rVV10 predicts that SnAl<sub>5</sub>Cu<sub>3</sub>Ag<sub>6</sub> (Fmm2) has an enthalpy of formation of 0.10 eV per atom. r²SCAN predicts that SnRh<sub>8</sub>(110) surface (I4/mmm) (11.5 Å thick) has a mean nearest-neighbour distance of 2.647 Å, a slab thickness between the outermost nuclei of 9.559 Å and a minimum nearest-neighbour distance of 2.611 Å. PBEsol+D3 predicts that S-site P (P<sub>S</sub>) in ordered Mg<sub>0.5</sub>Zn<sub>0.5</sub>S<sub>0.25</sub>Te<sub>0.75</sub> (Pm) (substituted fraction x = 1/4) (remark: doubtful: it includes the strain energy of another functional's geometry) has a substitutional energy of 2.40 eV. PBEsol gives WTl<sub>2</sub>Br<sub>6</sub> (I4/m) an atomic volume of 29.1 Å³/atom. HSE06 gives IrMo(110) surface (P4/mmm) (7.7 Å thick) a calculated bandgap of 0.00 eV. In experiments on bulk IrMo (Pmma), the band gap is 0 eV (a metal, no gap). rVV10 gives a 2D form of Ge<sub>2</sub>Te<sub>3</sub> (P-31m) (layer count 2) a cleaving energy of 0.45 J m⁻². r²SCAN predicts that Zn-site Ga (Ga<sub>Zn</sub>) in Al<sub>2</sub>ZnSc<sub>3</sub> (P4/mmm) (substituted fraction x = 1/4) has an a of 3.325 Å, a lattice constant c of 10.29 Å, an average distance from the impurity site to the 8 nearest atoms of 2.876 Å and a lattice volume change on a per-atom basis of -0.042 %. r²SCAN predicts that AlTiN(100) surface (I-4m2) (6.2 Å thick) has a D(E) averaged from about 0.2 eV below to about 0.2 eV above E<sub>F</sub> of 0.434 states/eV per atom. rMS-RPBEl predicts that Co-site B (B<sub>Co</sub>) in CoPdO<sub>2</sub> delafossite (substituted fraction x = 1/7) (remark: doubtful: it includes the strain energy of another functional's geometry) has a substitutional energy of -0.39 eV. HSE06 predicts that AlAg<sub>5</sub>(010) surface (Cmmm) (12.1 Å thick) has an electron work function of 4.05 eV. r2SCAN+D4 predicts that Cu<sub>2</sub>LaF<sub>6</sub>(110) surface (C2/m) (7.4 Å thick) has a VBM depth below vacuum of 5.07 eV. PBEsol gives Pd<sub>2</sub>PtZr (P4/mmm) (remark: doubtful: the average over energy may be far from the value at the Fermi level itself, and can even change the other way) a D(E) averaged from about 0.4 eV below to about 0.4 eV above E<sub>F</sub> of 0.464 states/eV per atom. vdW-DF2 predicts that GaAlBAs2P (C2) (remark: doubtful: it includes the strain energy of another functional's geometry) has an enthalpy of formation of -0.15 eV per atom. PBEsol gives L10 RhTi a D(E) averaged from about 0.4 eV below to about 0.4 eV above E<sub>F</sub> of 1.140 states/eV per atom. HSE06 gives SnAg<sub>3</sub>Ba (I4mm) a D(E) averaged from about 0.2 eV below to about 0.2 eV above E<sub>F</sub> of 0.319 states/eV per atom. vdW-DF-cx gives Cd substituting for Pd (site 3 of 4) in Pd20Te7 (R-3) (1 in 20) (remark: doubtful: it includes the strain energy of another functional's geometry) a substitutional energy of -0.07 eV. r2SCAN+rVV10 gives neutral antisite Al on the Ca sublattice (Al<sub>Ca</sub>) in Al<sub>6</sub>AgCa (P4/mmm) (supercell of 32 atoms) a D(E) averaged from about 0.4 eV below to about 0.4 eV above E<sub>F</sub> of 0.254 states/eV per atom. r²SCAN gives Sb-site Sn (Sn<sub>Sb</sub>) (site 1 of 2) in ordered In<sub>0.75</sub>Ga<sub>0.25</sub>Sb (C2) (substituted fraction x = 1/12) (remark: doubtful: the cells may differ in a second way, such as a distortion that only some of them made, so their differences needn't come from the stated change) a substitutional energy of 0.16 eV. r2SCAN+rVV10 predicts that a neutral Sr vacancy (4-fold site) in Sr6ZnBi2 (P31m) (27-atom cell, from the pure elements) (remark: doubtful: it includes the strain energy of another functional's geometry) has a formation energy of 0.62 eV. TM predicts that a 2D form of NpSeO<sub>5</sub> (P2<sub>1</sub>/m) (1L) has a max. atomic spin moment m<sub>s</sub> of 1.097 μ_B. r²SCAN predicts that ordered Hf<sub>0.5</sub>Ti<sub>1.5</sub>P (I4mm) has an atomic volume of 15.4 Å³/atom. r²SCAN predicts that TiAl<sub>2</sub>PbO<sub>6</sub>(001) surface (C2/c) (11.1 Å thick) has a VBM depth below vacuum of 6.29 eV. r²SCAN gives Re substituting for Pd (site 2 of 2) in D022 TaPd3 (I4/mmm) (16.7% Re) an a of 3.988 Å, a lattice constant c of 7.700 Å, an average distance from the impurity site to the 12 nearest atoms of 2.786 Å and a lattice volume change on a per-atom basis of 0.859 %. PBEsol gives Ni<sub>5</sub>PdFe<sub>6</sub>(010) surface (Cmmm) (15.9 Å thick) a D(E) averaged from about 0.2 eV below to about 0.2 eV above E<sub>F</sub> of 0.793 states/eV per atom, a spin polarization P close to the Fermi level of -50.29 % and a max. atomic spin moment m<sub>s</sub> of 2.998 μ_B.